Crystal & Symmetry & System & Functional & Remark & Result \\
\hline
MoReS₄ & - & free-standing 2D crystal, +0.8% biaxial strain in its plane & CHGNet 0.3.0 (machine-learned potential) & - & E(ε) − E(0) 1.472 meV/atom; average in-plane stress (tensile positive) 0.997 N/m \\
Ti₅Al₂C₃ MAX phase & - & -3% biaxial strain in the (0001) plane & MACE-MPA-0 (machine-learned potential) & - & E(ε) − E(0) 30.12 meV/atom; avg. in-plane stress (+ = tension) -12.87 GPa \\
Zr₂SnPtSe₈ & - & free-standing 2D crystal, +1.6% uniaxial strain along a shortest lattice vector, other dimensions held & DFT (LDA) & - & E(ε) − E(0) 1.239 meV/atom; 2D uniaxial stress σ (positive in tension) 0.747 N/m \\
Mg₃SbBi & P3m1 & -0.8% biaxial strain in the (0001) plane & MACE-MPA-0 (machine-learned potential) & - & E(ε) − E(0) 0.807 meV/atom; avg. in-plane stress (+ = tension) -0.585 GPa \\
ordered In₀.₇₅Ga₀.₂₅N & P-43m & +2.4% biaxial strain in the (110) plane & GFN1-xTB (tight binding) & - & E(ε) − E(0) 8.050 meV/atom; avg. in-plane stress (+ = tension) 3.274 GPa \\
BeZnSe₂ & P3m1 & +4.5% shear strain between [1-100] and [0001] & DFT-PBE & - & E(ε) − E(0) 3.920 meV/atom; τ 1.363 GPa \\
CsKNO8I & I-4m2 & +2.4% uniaxial strain along [110] & PET-MAD-S 1.6 (machine-learned potential) & - & E(ε) − E(0) 0.623 meV/atom; uniaxial normal stress (compression negative) 0.387 GPa \\
CrFe₂ & Fmmm & -0.5% biaxial strain in the (001) plane & SevenNet-l3i5 (machine-learned potential) & - & E(ε) − E(0) 0.688 meV/atom; avg. in-plane stress (+ = tension) -2.063 GPa \\
copper gallium diselenide & P6₃/mmc & +3% biaxial strain in the (0001) plane & DFT-PBEsol & - & E(ε) − E(0) 10.84 meV/atom; avg. in-plane stress (+ = tension) 2.474 GPa \\
magnesium metasilicate & R32 & -2.4% uniaxial strain along [1-100] & rigid-ion Morse (force field) & - & E(ε) − E(0) 4.215 meV/atom; uniaxial normal stress (compression negative) -6.305 GPa \\
GeSi₂N₄ & Pm & -3.6% biaxial strain in the (100) plane & GFN1-xTB (tight binding) & - & E(ε) − E(0) 29.64 meV/atom; avg. in-plane stress (+ = tension) -11.51 GPa \\
layered perovskite distrontium ruthenate & - & -1.6% biaxial strain in the (001) plane & MACE-MPA-0 (machine-learned potential) & - & E(ε) − E(0) 4.573 meV/atom; avg. in-plane stress (+ = tension) -3.506 GPa \\
GaAlO₃ & Cm & +1.5% uniaxial strain along [001] & MACE-MPA-0 (machine-learned potential) & - & E(ε) − E(0) 1.731 meV/atom; uniaxial normal stress (compression negative) 3.570 GPa \\
fct iron platinum & - & +1.6% biaxial strain in the (001) plane & WC & doubtful & E(ε) − E(0) 7.211 meV/atom \\
palladium silicide & P-62m & +2.4% uniaxial strain along [1-100], other dimensions held & PET-MAD-S 1.6 (machine-learned potential) & - & E(ε) − E(0) 5.617 meV/atom; uniaxial normal stress (compression negative) 5.160 GPa \\
WSiC₂ & P3m1 & +1% biaxial strain in the (0001) plane, other dimensions held & DFT-PBEsol & - & E(ε) − E(0) 3.716 meV/atom; avg. in-plane stress (+ = tension) 5.088 GPa \\